{"formula": "Mg1 Se8 Zn7", "sg": "F-43m, no. 216", "case": "Sn_{Mg} defect, ordered phase of the alloy", "xc": "HSE06 hybrid DFT", "distance from the Sn atom to its nearest neighbour, Se (charge +2) [Å]": 2.54, "displacement of the Sn atom from the lattice site (charge +2) [Å]": 0.01, "distance from the Sn atom to its nearest neighbour, Se (charge 0) [Å]": 2.76, "displacement of the Sn atom from the lattice site (charge 0) [Å]": 0.66}